DFT results

Crystal; Symmetry; Case; Theory; Remark; Result; experimental value
keatite (silicon dioxide); -; -; r2SCAN; doubtful; direction-averaged hole mass mh (harmonic mean) 3.158 m0; -
Ni2AuZn; I4/mmm; -0.75% biaxial strain in the (001) plane; PBEsol; doubtful: the average over energy may be far from the value at the Fermi level itself, and can even change the other way; density of electronic states g(E) within roughly 0.2 eV on either side of the Fermi level 0.886 states/eV per atom; -
IrSi; P21/c; +1.2% biaxial strain in the (001) plane; HSE06; -; "E_strain 4.816 meV per atom; mean in-plane normal stress in the tension-positive convention 4.679 GPa"; -
C54 TiSi2; Fddd; -; HSE06; -; theoretical E_gap 0.00 eV; band gap 0 eV (face-centred orthorhombic, a metal, no gap)